{"formula": "the reaction Mo((CH3)3CN)2Cl2(g) + 9 H2O2(g) → Mo(s) + 2 CH3CN(g) + 4 CO(g) + 2 HCl(g) + 14 H2O(g)", "xc": "rev-vdW-DF2", "remark": "this method missed its lab check, putting depositions too far uphill", "ΔE_rxn (electronic) [eV]": -18.48, "reaction free energy at 200 °C with each gas at 1 bar [eV]": -27.84, "reaction free energy at 300 °C with each gas at 1 bar [eV]": -29.61, "reaction free energy at 400 °C with each gas at 1 bar [eV]": -31.35}